DFT results

Calculations on IrCu₂ [C2/m] with LDA yield an average DOS within approximately ±0.2 eV of the Fermi level of 1.152 states/eV per atom.
With HSE06, we obtain for ZnBiTe [Pmn2₁] (lattice parameters set to NiBiTe values) a calculated E_g of 0.0 eV.
With PBEsol, we obtain for PbGe₈Si₃ [P3m1] (under +2.25% shear between [1-100] and [11-20]) a ΔE vs. the undeformed cell of 1.125 meV per atom and a τ_shear of 0.717 GPa.
Calculations on MgCdZn₂S₄ [Amm2] with DD-r2SCANH yield a calculated E_g of 3.7 eV.
Calculations on LiZrRhPb [F-43m] with r2SCAN yield an electron band mass of 2.31 m_0.
Calculations on ordered AlAs₀.₂₅Sb₀.₇₅ [P3m1] with r2SCAN yield an atomic volume of 28 Å3/atom.
With HSE06, we obtain for Cs2MgH4 [I4/mmm] (+2.4% biaxial strain in the (100) plane, other dimensions held) a calculated direct gap E_g,dir of 4.137 eV.
With LDA, we obtain for Mg₃Cu₂ [P-3m1] an average DOS within approximately ±0.2 eV of the Fermi level of 0.463 states/eV per atom.
In the lab, VO2 (P42/mnm) shows a = 4.554, c = 2.856 Å (tetragonal VO2(R), above the 68 C transition) and a density of 4.65 g/cm³ (C4 (rutile type)). With r2SCAN, we obtain for tetragonal rutile VO₂ a unit-cell edge length a of 4.540 angstrom, a unit-cell parameter c of 2.830 angstrom, a D_calc of 4.721 g/cm^3, an average nearest-neighbor distance of 1.910 angstrom and a mean nearest-neighbour (NN) distance of vanadium for a coordination number of 6 of 1.916 angstrom.
Calculations on SnTiS2Se2 [C2] with PBEsol yield an average Ti-site bond length (4 nearest neighbors) of 2.343 angstrom.
With MACE-MPA-0 (machine-learned potential), we obtain for CaIn₂TiO₆ [R3] an atomic volume of 13 Å3/atom.
With r2SCAN, we obtain for Ba₃SrTa₂S₉ [P-3m1] (remark: doubtful) an ε_∞ (isotropic average) of 6.870 and an isotropically averaged refractive index n(λ → ∞) of 2.621.
With SCAN+rVV10, we obtain for YNbO₄ [Cmmm] a ΔH_f of -3.4 eV per atom.
Calculations on GaB2Sb3 [Imm2] with MS-PBEl yield a ΔH_f of 0.3 eV per atom.
Calculations on LiZr₃ [Pmmn] with HSE06 yield an average DOS within approximately ±0.2 eV of the Fermi level of 0.794 states/eV per atom.
Calculations on NbCr₂C₂ [R-3m] (uniaxial strain ε = +0.75% along [1-100]) with PBEsol yield an atomic volume of 10 Å3/atom.
Calculations on Ag₂HOCl [P4mm] with optB88-vdW yield a ΔH_f of -0.6 eV per atom.
With r2SCAN-L, we obtain for Co₆N [P-31m] a ΔH_f of 0.1 eV per atom.
With PBEsol, we obtain for Rb2CsIrO6 [Fm-3m] (remark: doubtful: the cell is unstable against strain in DFT) a C11 of 87.09 GPa, a C12 of 9.41 GPa and a C44 of -18.40 GPa.
With MACE-MPA-0+D3(BJ) (machine-learned potential), we obtain for MgHgZn₂Se₄ [P3m1] (remark: without LO-TO splitting) a highest phonon wavenumber at q = 0 (without LO–TO splitting) of 293 1/cm.
With vdW-DF2, we obtain for Mg₂Pt₄Ag₂B [I4/mmm] an average DOS within approximately ±0.2 eV of the Fermi level of 0.274 states/eV per atom.
With PET-OMAD-S (machine-learned potential), we obtain for YAgAu₂ [P4/mmm] a C44 of 30.41 GPa, a Hill-averaged Poisson ratio of 0.398, a longitudinal sound velocity v_l (polycrystalline) of 3.207 km/s, a shear sound speed (polycrystalline) of 1.318 km/s and a Debye characteristic temperature from elastic data of 164.7 K.
With PBEsol, we obtain for HfCu₃S₄ [P-43m] (lattice parameters set to HfAg₃S₄ values) (remark: without LO-TO splitting) a highest phonon wavenumber at q = 0 (without LO–TO splitting) of 385 1/cm.
With PBEsol, we obtain for Al₂CO [R-3m] (+1% biaxial strain parallel to (11-20)) an atomic volume of 10 Å3/atom.
With LDA, we obtain for Ca₃Ag [Pm-3m] an atomic volume of 29 Å3/atom.
Calculations on CsBaHgSb [F-43m] with r2SCAN yield a hole conductivity effective mass (directional harmonic mean) of 0.323 m_0.
With WC, we obtain for CsCl-type CoSi [Pm-3m] (-0.75% biaxial strain parallel to (001)) an average DOS within approximately ±0.2 eV of the Fermi level of 0.869 states/eV per atom, a mean magnitude of the group velocity on the Fermi surface of 2.628 10⁵ m/s, a spin polarization ratio near the Fermi energy of -53.26 % and a largest on-site spin moment of 0.501 μB.
With r2SCAN, we obtain for Ti₄Mn [I4/m] (lattice parameters set to Ti₄Mo values) an average DOS within approximately ±0.2 eV of the Fermi level of 1.373 states/eV per atom.
Calculations on AlB5P5As [Pm] with PET-OMat-S (machine-learned potential) yield an atomic volume of 13 Å3/atom.
Calculations on SrMg₂In [F-43m] with LDA (remark: doubtful) yield an average DOS within approximately ±0.2 eV of the Fermi level of 0.398 states/eV per atom and a mean magnitude of the group velocity on the Fermi surface of 7.111 10⁵ m/s.
With MS0, we obtain for YSi₂TaO₈ [I-4m2] an atomic volume of 11 Å3/atom.
Calculations on ZnTlAlSeTe₃ [P1] with LDA yield an atomic volume of 29 Å3/atom.